Calculated properties

- a-InGaZnO4 model prepared by cooling at 270 K/ps, Zn atom (bonded to 4 O at 1.91 to 2.16 Å), defect-free, melt-quenched sample 5: r²SCAN with semicore states (remark: such values missed their lab check; a learned potential made the glass) C_Q (e²qQ/h) of ⁶⁷Zn 19.3 MHz